Simulation summary

Mo3Si (Pm-3n, No. 223), randomly placed Mo atoms on Si sites, 3.1 defects per 100 lattice sites, i.e. 12% of the Si sublattice / GGA-PBEsol / density 9.34 g/cc / (V − V_perfect)/V_perfect at equal number of lattice sites (uncertainty ≥ 0.5 pp) 1.2 %
solid Fe(C8H14NO)2 (C8H14NO has SMILES CC([O-])=CC(C)=NC(C)C), molecular crystal, space group Iba2, 4 formula units per primitive cell / rev-vdW-DF2 / density 1.333 g/cc / minimum lattice parameter, min(a, b, c) 10.599 Å / intermediate unit cell dimension 15.598 Å / largest unit cell dimension 20.265 Å
tetragonal polymorph of ZrO2 (P42/nmc) with cerium replacing 25% of the host cations, zero stress, one Zr24Ce8O64 special quasirandom structure (SQS) / r2SCAN+rVV10 / density 6.387 g/cc / effective phonon frequency of the polar modes 218 cm-1
wurtzite GaN:Sc with 33.3% cation substitution and Sc columns running along the c axis, no external stress, supercell composition Ga32Sc16N48 / r2SCAN+rVV10 / density 5.123 g/cc / effective polar phonon frequency perpendicular to the c axis 541 cm-1 / effective frequency of polar phonons polarized along c 477 cm-1